Computed values

According to HSE03, a gold dopant on a palladium site (Au_Pd) (3-fold site) in Sr₂Pd₄As₃ (I4̄m2) (substitution level 1/20) has a density of states within about 0.4 eV of the Fermi energy of 0.298 states/eV per atom.
According to DFT (r2SCAN), a neutral zirconium monovacancy (V_Zr) in Zr₂PtGa₃ (P6₃/mmc) (36-atom simulation cell, with respect to the elemental phases) has an energy of formation of 1.99 eV.
At the SCAN+rVV10 level, a neutral Se interstitial in Cu3AsSe4 (Pmn21) (32-atom cell) shows a density of states within about 0.4 eV of the Fermi energy of 0.382 states/eV per atom.
At the DFT-PBEsol level, a silicon dopant on a phosphorus site (Si_P) in FePS (P2₁/c) (6.25% Si doping) (remark: doubtful: the cell isn't fully relaxed) shows a theoretical largest gap near EF of 0.621 eV and a theoretical highest occupied to lowest unoccupied eigenvalue gap of 0.000 eV. As measured, undoped FePS (arsenopyrite type, P21/c) has a band gap of 0.25 eV (ceramic, thermal gap, from resistivity above 500 K, resistivity vs temperature).
According to DFT-PBEsol, Ca₂CuF₈ (C2/m) has a ΔEf of -2.64 eV/atom.
According to DFT (r2SCAN), a neutral tantalum monovacancy (V_Ta) in Ta₂Nb₂Mn (I4/mmm) (25-atom simulation cell, with respect to the elemental phases) has an energy of formation of 4.22 eV.
At the OFR2 level, ordered AlP₀.₂₅As₀.₂₅Sb₀.₅ (Amm2) shows a theoretical band gap Eg of 0.81 eV.
According to N12-SX, Ag₂SnSe₃ (Fdd2) has a theoretical band gap Eg of 0.22 eV. In the lab, Ag2SnSe3 (phase not stated) shows a band gap of 0.81 eV (293 K, photoelectric gap, photoconductivity).